Calculated properties

With MACE-MPA-0 (machine-learned potential), we obtain for trigonal HfZr$_2$S$_6$ (space group P$\bar{3}$m1) a compression modulus of 84 GPa.

Calculations on monoclinic InSc$_2$BN$_4$ (space group Cm) (-1.5% (010) biaxial strain) with RPBE (remark: doubtful: it relaxed to a cell whose proportions differ from the given one's by over 8%) yield a m$_e$* of 0.32 m_e.

With r2SCAN, we obtain for trigonal WMoAl$_{10}$ (space group P312) (ε$_{biax}$ = +2% in the (10$\bar{1}$0) plane, all other strains zero) an average DOS within approximately ±0.4 eV of the Fermi level of 0.190 states/eV per atom.

With PBEsol, we obtain for cubic BaClI (space group F$\bar{4}$3m) a density of 4.199 g cm⁻³, an avg. NN distance r$_{NN}$ of 3.376 Å, a cell parameter a of 7.797 Å and a mean bond length between the Ba site and its 8 nearest neighbours of 3.376 Å. In the lab, BaClI (Pnma) shows a density of 4.6 g/cm³ (Eu-doped).

With PBE, we obtain for SnGeO4 (space group P21/c) (+1% biaxial strain in the (001) plane, other dimensions held) a harmonic average of the effective mass of holes over crystal directions of 1.563 m_e, a strain energy per atom of 2.306 meV atom⁻¹ and a mean in-plane stress σ$_∥$ (positive = tensile) of 3.716 GPa.

Calculations on monoclinic MgCdZn$_4$O$_6$ (space group P2/m) (+0.8% (001) biaxial strain) with HSE06@PBE yield a theoretical band-gap energy of 2.3 eV.

Calculations on rhombohedral Sc$_2$In$_2$GaN$_5$ (space group R3m) (uniaxial strain ε = +1% along [0001]) with PBEsol yield a volume per atom of 11 Å³/atom.

With PBE, we obtain for Pb2ZrHfO6 (space group Pmm2) (+0.8% uniaxial strain along [001]) (remark: doubtful) a harmonic average of the effective mass of holes over crystal directions of 0.609 m_e.

Calculations on tetragonal Li$_2$GeWO$_6$ (space group P4/m) with PBEsol yield an E$_f$ of -2.0 eV atom⁻¹.

With B3LYP, we obtain for tetragonal Na$_2$La$_2$Si$_3$O$_{10}$ (space group I4/mmm) (ε$_{biax}$ = -2.4% in the (001) plane, all other strains zero) a theoretical lowest direct bandgap of 5.555 eV.

Calculations on trigonal PbGeCSi (space group P3m1) (-2.4% (0001) biaxial strain) with PBEsol yield a volume per atom of 19 Å³/atom.

With PBE, we obtain for Sn2Ge3Si3 (space group R3m) a cell parameter a of 4.152 Å, a unit-cell parameter c of 40.79 Å, a density of 4.414 g cm⁻³ and an avg. NN distance r$_{NN}$ of 2.485 Å.